Calculated properties

V$_{\mathrm{Sc}}^{×}$ (site 1 of 3) in Sc$_{3}$GaAl$_{2}$N$_{6}$ in Pm, #6 (24-atom supercell) was studied in r²SCAN, where its mean outward shift of the defect site's first shell of neighbours equals 0.073 Å and its largest shift of a host atom equals 0.146 Å.